DFT results

pristine am-InGaZnO4 surface, surface Zn atom (bonded to 3 O, and to Cl of the adsorbate; 1.7 Å below the adsorbate-free surface's top heavy atom) beside reacted SiH2Cl2 (split into ClH2Si (on O and Zn) and Cl (on Ga)), coverage 0.86 per nm²; r2SCAN on r2SCAN+rVV10 geometries (remark: one small patch, and a learned potential made the glass; other products may be lower); Bader charge on Zn in the ground state: 1.29 e; Bader atomic charge q(Zn) in the core-hole final state, hole charge counted: 1.87 e